According to r2SCAN, NiAl (CsCl prototype), Σ5 (210)[001] symmetric tilt GB, Co on Al site (Al-site substitution at the site of greatest compression, GB area per solute 0.73 nm²) (remark: not checked against measurements) has a bulk-to-segregation-site energy difference for the solute, substitutional in bulk NiAl as reference (negative = exothermic segregation) of -0.11 eV.